DFT results

crystal	symmetry	system	method	remark	result	measured
stannite Cu<sub>2</sub>HgSiTe<sub>4</sub>	-	-	hybrid DFT (HSE06)	-	calculated largest E<sub>g</sub> near the Fermi energy 0.902 eV; calculated HOMO-LUMO gap 0.902 eV	-
Ba1 Cu1 La1 S2 Se1	Cmcm	-	hybrid DFT (HSE06)	-	calculated largest E<sub>g</sub> near the Fermi energy 2.321 eV; calculated HOMO-LUMO gap 2.321 eV	-
O5 Ta1 V1	Pnma	Ir incorporated on the vanadium sublattice, 1-in-4 replacement	hybrid DFT (HSE06)	-	calculated largest E<sub>g</sub> near the Fermi energy 2.311 eV; calculated HOMO-LUMO gap 2.311 eV	-
barium titanate	C222<sub>1</sub>	Gd incorporated on the Ba sublattice (site 1 of 2), 1-in-6 replacement	r2SCANh	-	calculated largest E<sub>g</sub> near the Fermi energy 2.905 eV; calculated HOMO-LUMO gap 0.000 eV	undoped BaTiO3 (tetragonal, P4mm): band gap = 3.26 eV (298 K)
Al4 As1 Ga4 P7	P1	-	hybrid DFT (HSE06)	-	calculated largest E<sub>g</sub> near the Fermi energy 2.196 eV; calculated HOMO-LUMO gap 2.196 eV	-
Pb2AlNbO6	Fm-3m	-	hybrid DFT (HSE06)	-	calculated largest E<sub>g</sub> near the Fermi energy 3.663 eV; calculated HOMO-LUMO gap 3.663 eV	-
Br1 O4 Rb1	Pnma	neutral O vacancy (site 1 of 3), simulation box of 48 atoms	DD-RSH-CAM	-	calculated largest E<sub>g</sub> near the Fermi energy 8.457 eV; calculated HOMO-LUMO gap 8.457 eV	-
CsKSiH6	F-43m	In substituting for Si, 1 in 8	DFT (PBEsol)	-	calculated largest E<sub>g</sub> near the Fermi energy 1.598 eV; calculated HOMO-LUMO gap 0.000 eV	-
Cd4 Mg1 Te6 Zn1	P3m1	Ag incorporated on the Cd sublattice (site 3 of 4), 1-in-12 replacement	r2SCANh	doubtful	calculated largest E<sub>g</sub> near the Fermi energy 1.472 eV; total magnetic moment per cell 0.000 μB; maximum local spin moment 0.000 μB	-
Bi1 Si1 Te3	-	neutral Te on the Bi site in a sheet, simulation box of 30 atoms	DFT (PBEsol)	doubtful: the moment doesn't fit the electron count, so bands are partly filled on this k-mesh	calculated largest E<sub>g</sub> near the Fermi energy 1.084 eV; calculated HOMO-LUMO gap 0.000 eV	-
K1 Nb1 O8 P2	C2/c	-	hybrid DFT (HSE06)	-	calculated largest E<sub>g</sub> near the Fermi energy 4.408 eV; calculated HOMO-LUMO gap 4.408 eV	-
chalcopyrite silver aluminum selenide	-	Pb incorporated on the Al sublattice, 1-in-10 replacement	BEEF-vdW	-	calculated largest E<sub>g</sub> near the Fermi energy 0.804 eV; calculated HOMO-LUMO gap 0.000 eV	undoped AgAlSe2 (chalcopyrite, I-42d): band gap = 2.55 eV